{"compound": "manganese impurity at the (10-12)[1-210] symmetric tilt boundary in hexagonal close-packed ruthenium", "system": "1 solute atom per 0.69 nm²", "method": "r2SCAN", "remark": "not checked against measurements", "free surface segregation energy E_seg (bulk Ru substitutional reference, most stable site on either fracture surface, exothermic negative) [eV]": -1.00}